First-principles data

| Formula | Symmetry | System | Theory | Result | experimental value |
|---|---|---|---|---|---|
| GeSe3Tl2 | #2 | - | DFT-r2SCAN | density 6.52 g/cm³; energy above competing phases -2 meV/atom; cohesive energy 3.05 eV/atom | density = 6.81 g/cm³ (triclinic, X-ray density) |
| InOSc | #166 | - | vdW-DF3-opt2 | density 5.55 g/cm³; energy above competing phases 89 meV/atom; states at Fermi level 0.47 per eV per atom | - |
| N4Y3Zr | #12 | - | DFT-r2SCAN | density 6.21 g/cm³; energy above competing phases 1 meV/atom; cohesive energy 6.62 eV/atom; states at Fermi level 0.16 per eV per atom | - |
| AlSc2 | #194 | - | DFT-r2SCAN | density 3.04 g/cm³; energy above competing phases -20 meV/atom; cohesive energy 4.26 eV/atom; states at Fermi level 0.90 per eV per atom | - |
| γ-Ba4O9Ta2 | #176 | - | DFT-r2SCAN | density 6.59 g/cm³; cohesive energy 6.54 eV/atom | - |
| tetradymite (Bi14S8Te13) | #148 | - | r2SCAN+D4 | density 7.15 g/cm³; energy above competing phases 17 meV/atom | - |
| Bi2CaTe4 | #166 | - | r2SCAN+rVV10 | density 6.65 g/cm³; energy above competing phases 24 meV/atom; cohesive energy 3.17 eV/atom | - |
| CrF5Mn | #15 | - | r2SCAN+U | density 3.71 g/cm³; energy above competing phases 15 meV/atom | CrF5Mn (orthorhombic): density = 3.72 g/cm³ |
| CsSmS2 | R-3m | - | r2SCAN+rVV10 | density 4.82 g/cm³; energy above competing phases -153 meV/atom | - |
| NiSc4Zn | #216 | - | DFT-r2SCAN | density 4.28 g/cm³; energy above competing phases 9 meV/atom; cohesive energy 4.01 eV/atom; states at Fermi level 1.24 per eV per atom | - |
| Ag3GaLa4 | #12 | no spin | DFT-r2SCAN | density 6.87 g/cm³; cohesive energy 3.74 eV/atom; states at Fermi level 0.936 per eV per atom | - |
| Ge2Rh3Sm | #74 | - | DFT-r2SCAN | density 9.89 g/cm³; energy above competing phases -29 meV/atom; states at Fermi level 0.15 per eV per atom | - |
| CdO5Se2 | #15 | - | DFT-r2SCAN | density 4.79 g/cm³; energy above competing phases -9 meV/atom; cohesive energy 3.50 eV/atom | - |
| Au3Nb2 | #139 | - | DFT-r2SCAN | density 14.78 g/cm³; energy above competing phases 35 meV/atom; cohesive energy 4.77 eV/atom; states at Fermi level 0.66 per eV per atom | - |
| Ca2O11Ta8 | #139 | - | DFT-r2SCAN | density 10.45 g/cm³; energy above competing phases 150 meV/atom; cohesive energy 7.17 eV/atom; states at Fermi level 0.29 per eV per atom | - |
| FeGe2Mn3 | #72 | no spin | r2SCAN+rVV10 | density 8.47 g/cm³; cohesive energy 3.53 eV/atom; states at Fermi level 1.097 per eV per atom | - |
| KNaS2 | P63/mmc | - | r2SCAN+rVV10 | density 2.01 g/cm³; energy above competing phases 25 meV/atom; cohesive energy 3.11 eV/atom | - |
| Cl6Cs4Mg | #167 | - | DFT-r2SCAN | density 3.25 g/cm³; energy above competing phases 8 meV/atom; cohesive energy 3.37 eV/atom | - |
| As3LaNi5 | #63 | - | DFT-r2SCAN | density 8.21 g/cm³; energy above competing phases -26 meV/atom; cohesive energy 4.60 eV/atom; states at Fermi level 0.71 per eV per atom | - |
| CaCuIn4 | #63 | - | DFT-r2SCAN | density 6.74 g/cm³; energy above competing phases 17 meV/atom; cohesive energy 2.91 eV/atom; states at Fermi level 0.28 per eV per atom | - |
| CSnZr3 | #62 | no spin | r2SCAN+rVV10 | density 7.14 g/cm³; cohesive energy 6.53 eV/atom; states at Fermi level 0.436 per eV per atom | - |
| CaN3Ti2 | #71 | - | revTPSS | density 4.16 g/cm³; states at Fermi level 0.39 per eV per atom | - |
| Ag16S8Se16Sn7Tc | #6 | - | r2SCAN+rVV10 | density 5.63 g/cm³; energy above competing phases 75 meV/atom; cohesive energy 3.36 eV/atom; states at Fermi level 0.00 per eV per atom | - |
| CdS2Y4 | #63 | - | DFT-PBEsol | density 5.24 g/cm³; energy above competing phases 3 meV/atom; states at Fermi level 0.77 per eV per atom | - |